Crystal, Space group, System, Method, Remark, Result
β-trisilicon tetranitride, P6_3/m, "P_Si-C_Si associate, charge +1, atom: P with 4 N at 1.55 to 1.69 Å, part of the defect", HSE06 ΔSCF on r2SCAN geometries, "such values missed their lab check, which had only other elements", ΔEB(P 2p) relative to P_Si (q = +1) -1.07 eV
antifluorite dirhodium phosphide, -, r2SCAN structure, DFT-PBEsol, -, vF (Fermi-surface average) 8.85 ×10⁵ m/s
"aqueous conversion of [Zn(NH3)5]²⁺ (trigonal bipyramidal, singlet) to [Zn(NH3)5(H2O)]²⁺ (octahedral, singlet)", -, balanced by liquid water, ωB97M-V/SMD//B3LYP-D4 with no outer waters, not checked against measurements, standard Gibbs free energy change at 25 °C 8.4 kJ mol⁻¹
"H-transfer step from adsorbed C2H5 to the Rh(111) surface, C2H5* → C2H4* + H*", -, -, r2SCAN+rVV10//rev-vdW-DF2, not checked against measurements; the slab's lower magnetic state isn't used, reaction energy for separately adsorbed reactants and products -0.46 eV